compound & space group & method & avg. Bader vol. (Ca) [Å3] & avg. Bader vol. (Ir) [Å3] & avg. Bader vol. (In) [Å3] & avg. Bader vol. (Sn) [Å3] \\
\hline
CaIr4In2Sn4 & I-42m & DFT (r2SCAN) & 14.7 & 23.5 & 19.8 & 22.0 \\